compound & space group & functional & remark & result & experimental value \\
\hline
CsCoFeTe3 & Ama2 & r2SCAN+rVV10 & - & maximum magnetic moment on an individual atom 3.25 μ_B; magnetic polarization J 0.00 T; FM stabilisation energy against the most favourable competing order -195 meV per magnetic atom & - \\
MnCo$_2$Zn & Fm$\bar{3}$m, cubic & DFT (r2SCAN) & - & maximum magnetic moment on an individual atom 3.23 μ_B; magnetic polarization J 0.00 T; absolute DOS spin polarization at E$_F$ 0.0 %; FM stabilisation energy against the most favourable competing order -16 meV per magnetic atom & - \\
NiCoO$_4$ & P2/m, monoclinic & r2SCAN+U & - & maximum magnetic moment on an individual atom 1.02 μ_B; magnetic polarization J 0.00 T; FM stabilisation energy against the most favourable competing order -8 meV per magnetic atom & - \\
LuCoPb & P-62m & DFT (r2SCAN) & - & maximum magnetic moment on an individual atom 1.50 μ_B; magnetic polarization J 0.09 T; absolute DOS spin polarization at E$_F$ 12 %; FM stabilisation energy against the most favourable competing order -30 meV per magnetic atom & - \\
EuIrSi$_3$ & I4mm, tetragonal & DFT (r2SCAN) & - & maximum magnetic moment on an individual atom 6.66 μ_B; magnetic polarization J 0.00 T; absolute DOS spin polarization at E$_F$ 0.0 % & - \\
FeTh$_2$Se$_5$ & C2/c, monoclinic & DFT (r2SCAN) & - & maximum magnetic moment on an individual atom 3.40 μ_B; magnetic polarization J 0.00 T; FM stabilisation energy against the most favourable competing order -63 meV per magnetic atom & - \\
marokite-type Mn$_3$O$_4$ & - & r2SCAN+U & - & maximum magnetic moment on an individual atom 4.21 μ_B; magnetic polarization J 0.00 T; FM stabilisation energy against the most favourable competing order -30 meV per magnetic atom & Mn3O4 (body-centred tetragonal, I41/amd): saturation magnetisation = 0.274 T (0 K); Mn3O4 (hausmannite, I41/amd): ordered moment = 3.64 μB (for Mn, 4.7 K, octahedral B site) \\
Zr$_2$FeP$_2$ & P6$_3$/mmc, hexagonal & DFT (r2SCAN) & the magnetic order is undecided & maximum magnetic moment on an individual atom 1.81 μ_B; magnetic polarization J 0.25 T; absolute DOS spin polarization at E$_F$ 31 %; FM stabilisation energy against the most favourable competing order 4 meV per magnetic atom & - \\
FeF$_2$ & Pbcn, orthorhombic & r2SCAN+U & - & maximum magnetic moment on an individual atom 3.47 μ_B; magnetic polarization J 0.00 T; FM stabilisation energy against the most favourable competing order -17 meV per magnetic atom & FeF2 (P42/mnm): ordered moment = 4 μB (for Fe, 23 K); FeF2 (amorphous): saturation moment per atom = 1.3 μB (film, approximate; saturated at high field, below 21 K, magnetization) \\
La$_2$GaGe$_2$ & Amm2, orthorhombic & DFT (r2SCAN) & - & maximum magnetic moment on an individual atom 0.16 μ_B; magnetic polarization J 0.04 T; absolute DOS spin polarization at E$_F$ 13 %; FM stabilisation energy against the most favourable competing order 20.8 meV per magnetic atom & - \\
Pa$_2$UAl & P4$_2$/mmc, tetragonal & DFT (r2SCAN) & - & maximum magnetic moment on an individual atom 1.67 μ_B; magnetic polarization J 0.00 T; absolute DOS spin polarization at E$_F$ 0.0 %; FM stabilisation energy against the most favourable competing order -48 meV per magnetic atom & - \\
Mn$_2$NiCu$_2$ & C2/m, monoclinic & DFT (r2SCAN) & - & maximum magnetic moment on an individual atom 3.68 μ_B; magnetic polarization J 0.00 T; absolute DOS spin polarization at E$_F$ 0.0 %; FM stabilisation energy against the most favourable competing order -125 meV per magnetic atom & - \\